amorphous In-Ga-Zn oxide (In:Ga:Zn = 4:1:1), O atom (bonded to 3 In and 1 Ga; 3.53 Å from the defect) at an O vacancy (charge 0; the missing O was bonded to 3 In and 2 Zn; nearest metals In at 1.5 Å, In at 2.3 Å, In at 2.4 Å, Zn at 2.4 Å and Zn at 2.5 Å) / HSE06 on r2SCAN geometries (remark: such values missed their lab check; a learned potential made the glass) / ¹⁷O C_Q: -3.05 MHz
amorphous indium gallium zinc oxide with an atomic ratio of In:Ga:Zn = 2:1:3, O atom (bonded to 3 In and 1 Zn; 3.52 Å from the defect) at an O vacancy (charge +2; the missing O was bonded to 2 In and 1 Zn; nearest metals Zn at 2.3 Å, In at 2.3 Å, In at 2.8 Å, In at 3.1 Å and In at 3.2 Å) / LAK on r2SCAN geometries (remark: such values missed their lab check; a learned potential made the glass) / ¹⁷O C_Q: -2.99 MHz
amorphous indium gallium zinc oxide with an atomic ratio of In:Ga:Zn = 3:1:1, O atom (bonded to 3 In and 1 Zn; 3.52 Å from the defect) at interstitial H (charge -1; as a hydroxyl; nearest metals Zn at 2.4 Å, In at 2.6 Å, Ga at 2.6 Å, In at 2.7 Å and In at 2.9 Å) / LAK on r2SCAN geometries (remark: such values missed their lab check; a learned potential made the glass; metals trap two of the electrons, and in HSE06 such forms are almost never as stable as charge +1; includes a lasting rearrangement of the glass) / ¹⁷O C_Q: 1.28 MHz
amorphous In-Ga-Zn oxide (In:Ga:Zn = 2:3:1), O atom (bonded to 1 In and 2 Ga; 2.60 Å from the defect) at interstitial H (charge -1; as a hydroxyl; nearest metals Ga at 2.1 Å, Ga at 2.3 Å, In at 2.4 Å, Zn at 2.7 Å and Zn at 3.2 Å) / LAK on r2SCAN geometries (remark: such values missed their lab check; a learned potential made the glass; the structure isn't a minimum in HSE06; metals trap two of the electrons, and in HSE06 such forms are almost never as stable as charge +1) / ¹⁷O C_Q: 4.77 MHz
amorphous indium gallium zinc oxide with an atomic ratio of In:Ga:Zn = 2:1:2, O atom (bonded to 2 In, 1 Ga and 1 Zn; 3.23 Å from the defect) at an O vacancy with one H 3.2 Å away (charge -1; as H on metal; the missing O was bonded to 1 In, 1 Ga and 2 Zn; the metals nearest to the vacant site are Ga at 1.5 Å, In at 1.9 Å, Zn at 2.2 Å, In at 3.0 Å and In at 3.6 Å) / LAK on r2SCAN geometries (remark: such values missed their lab check; a learned potential made the glass; metals trap two of the electrons, and in HSE06 such forms are almost never as stable as charge +1) / ¹⁷O C_Q: 2.96 MHz
non-crystalline In-Ga oxide of metal composition In:Ga = 1:2, O atom (bonded to 2 In and 1 Ga; 3.66 Å from the defect) at an O vacancy holding two H (charge +2; as one H on metal and a hydroxyl; the missing O was bonded to 2 In and 1 Ga; nearest metals Ga at 1.9 Å, In at 2.3 Å, In at 2.4 Å, In at 3.4 Å and Ga at 3.5 Å) / HSE06 on r2SCAN geometries (remark: such values missed their lab check; a learned potential made the glass; includes a lasting rearrangement of the glass) / ¹⁷O C_Q: 5.87 MHz
non-crystalline Ga-Zn oxide of metal composition Ga:Zn = 1:1, O atom (bonded to 2 Ga and 1 Zn; to 2 Ga and 2 Zn without the defect; 3.95 Å from the defect) at interstitial H (charge +1; as a hydroxyl; nearest metals Zn at 2.4 Å, Zn at 2.4 Å, Zn at 2.4 Å, Zn at 2.7 Å and Ga at 2.7 Å) / HSE06 on r2SCAN geometries (remark: such values missed their lab check; a learned potential made the glass) / ¹⁷O C_Q: 5.49 MHz
amorphous In-Zn oxide (In:Zn = 1:1), O atom (bonded to 2 In and 2 Zn; 3.41 Å from the defect) at an O vacancy holding one H (charge +1; as H on metal; the missing O was bonded to 1 In and 2 Zn; nearest metals Zn at 1.7 Å, Zn at 1.9 Å, In at 2.2 Å, Zn at 3.3 Å and Zn at 3.5 Å) / HSE06 on r2SCAN geometries (remark: such values missed their lab check; a learned potential made the glass) / ¹⁷O C_Q: 2.40 MHz
non-crystalline In-Ga oxide of metal composition In:Ga = 1:5, O atom (bonded to 2 In and 1 Ga; 3.14 Å from the defect) at an O vacancy (charge 0; the missing O was bonded to 1 In and 2 Ga; nearest metals In at 1.8 Å, Ga at 1.8 Å, Ga at 3.0 Å, Ga at 3.1 Å and Ga at 3.5 Å) / LAK on r2SCAN geometries (remark: such values missed their lab check; a learned potential made the glass) / ¹⁷O C_Q: -3.71 MHz
non-crystalline In-Ga oxide of metal composition In:Ga = 1:1, O atom (bonded to 1 In and 2 Ga; 2.60 Å from the defect) at an O vacancy (charge 0; the missing O was bonded to 3 In and 1 Ga; nearest metals Ga at 1.6 Å, In at 2.1 Å, In at 2.6 Å, In at 2.6 Å and Ga at 3.6 Å) / LAK on r2SCAN geometries (remark: such values missed their lab check; a learned potential made the glass; the sign means little, as η is near 1) / ¹⁷O C_Q: 3.13 MHz
Ga₂O₃ in the amorphous phase, O atom (bonded to 3 Ga; 2.91 Å from the defect) at an O vacancy (charge +2; the missing O was bonded to 3 Ga; nearest metals Ga at 1.9 Å, Ga at 2.2 Å, Ga at 2.9 Å, Ga at 3.0 Å and Ga at 3.2 Å) / HSE06 on r2SCAN geometries (remark: such values missed their lab check; a learned potential made the glass; includes a lasting rearrangement of the glass) / ¹⁷O C_Q: 6.29 MHz
non-crystalline Ga-Zn oxide of metal composition Ga:Zn = 1:5, O atom (bonded to 4 Zn; 2.91 Å from the defect) at an O vacancy holding two H (charge +2; as one H on metal and a hydroxyl; the missing O was bonded to 4 Zn; nearest metals Zn at 1.9 Å, Zn at 2.0 Å, Zn at 2.4 Å, Zn at 2.7 Å and Zn at 3.5 Å) / r2SCAN meta-GGA (remark: such values missed their lab check; a learned potential made the glass; the sign means little, as η is near 1) / ¹⁷O C_Q: -2.39 MHz / quadrupolar asymmetry parameter ηQ: 0.94
non-crystalline In-Zn oxide of metal composition In:Zn = 2:1, O atom (bonded to 2 In and 2 Zn; 3.57 Å from the defect) at an O vacancy holding one H (charge -1; as H on metal; the missing O was bonded to 3 In; nearest metals In at 1.8 Å, In at 2.1 Å, In at 2.7 Å, In at 3.5 Å and In at 3.6 Å) / r2SCAN meta-GGA (remark: such values missed their lab check; a learned potential made the glass; it may ionize in a larger cell; metals trap two of the electrons, and in HSE06 such forms are almost never as stable as charge +1; the sign means little, as η is near 1) / ¹⁷O C_Q: -3.51 MHz / quadrupolar asymmetry parameter ηQ: 0.96
amorphous indium gallium zinc oxide with an atomic ratio of In:Ga:Zn = 1:4:1, O atom (bonded to 1 Ga and 2 Zn; 2.63 Å from the defect) at an O vacancy with one H 2.0 Å away (charge -1; as H on metal; the missing O was bonded to 1 In and 2 Ga; the metals nearest to the vacant site are Ga at 1.5 Å, In at 1.6 Å, Ga at 2.3 Å, Ga at 3.3 Å and Zn at 3.6 Å) / LAK on r2SCAN geometries (remark: such values missed their lab check; a learned potential made the glass; metals trap two of the electrons, and in HSE06 such forms are almost never as stable as charge +1) / ¹⁷O C_Q: 5.47 MHz
non-crystalline In-Zn oxide of metal composition In:Zn = 5:1, O atom (bonded to 3 In; 2.98 Å from the defect) at an O vacancy holding one H (charge +1; as H on metal; the missing O was bonded to 2 In and 2 Zn; nearest metals Zn at 1.9 Å, In at 2.2 Å, In at 2.3 Å, Zn at 2.7 Å and In at 3.8 Å) / LAK on r2SCAN geometries (remark: such values missed their lab check; a learned potential made the glass) / ¹⁷O C_Q: 4.74 MHz
amorphous indium gallium zinc oxide with an atomic ratio of In:Ga:Zn = 2:1:1, O atom (bonded to 1 In, 1 Ga and 2 Zn; 2.85 Å from the defect) at an O vacancy holding one H (charge +1; as H on metal; the missing O was bonded to 3 In and 1 Zn; nearest metals In at 2.0 Å, Zn at 2.0 Å, In at 2.3 Å, In at 2.4 Å and Ga at 3.2 Å) / LAK on r2SCAN geometries (remark: such values missed their lab check; a learned potential made the glass) / ¹⁷O C_Q: 3.22 MHz